Calculated properties

We ran DFT (PBEsol) on Sn2Ge2Se2STe in Pm and found that its electron effective mass m* is 0.36 m₀.

We ran PBEsol+D3 on MgCdGe2P4 in I-4 (remark: doubtful) and found that its electron effective mass m* is 0.23 m₀.

When PbSrHf2O6 in P4/mmm is calculated with SCAN (remark: doubtful), the electron effective mass m* is 0.82 m₀.

We ran r²SCAN+D3(BJ) on a sheet of delta-GaSe in P63mc (2 layers) and found that its electron effective mass m* is 0.16 m₀.

When Zn3CdCl8 in R-3m is calculated with DFT-LDA, the electron effective mass m* is 0.33 m₀.

When a 2D form of Sn3GeO4 in I4mm (2L) is calculated with TPSS, the electron effective mass m* is 0.39 m₀.

We ran WC on MgZn4Te5 in R3m and found that its electron effective mass m* is 0.09 m₀.

When a 2D form of ZrNBr in Pmmn (1 layer thick) is calculated with DFT-LDA, the electron effective mass m* is 0.28 m₀.

When a 2D form of InGaSe2 in P-3m1 (3L) is calculated with PBE+D3(BJ), the electron effective mass m* is 0.14 m₀.

When Al3InGa2P2Sb4 in C2 is calculated with DFT (r2SCAN), the electron effective mass m* is 0.11 m₀.

We ran DFT (PBEsol) on Zr4Co4Bi3Sb in P-43m and found that its electron effective mass m* is 1.64 m₀.

When Li2GeSe3 in Cc is calculated with AM05, the electron effective mass m* is 0.39 m₀.